Calculated properties

Compound, Space group, Functional, θD^el [K]
Sc1 Se2 Tl1, P63/mmc, PBEsol, 229.3
O6 P1 Sc1 Sr2, Fm-3m, PBEsol, 709.7
Ag1 Ir1 Ti2, P4/mmm, HSE06, 341.1
La2 O6 Pb1 Sn1, R-3, LDA, 314.7
Pb2 S3 Se1 Sn2, Pmmm, PBEsol, 240.0
Ag1 Ru1 Zn2, P4/mmm, HSE06, 370.7
Al1 Cu1 S4 Zn2, I-42m, PBEsol, 379.1
Cl4 Cs2 In1 Tl1, P2/m, PBEsol, 128.6